DFT results

Pb3S2I2 (C2/m), (110) surface, 12.3 Å film by PET-OMat-S (machine-learned potential) → surface energy 0.17 J/m²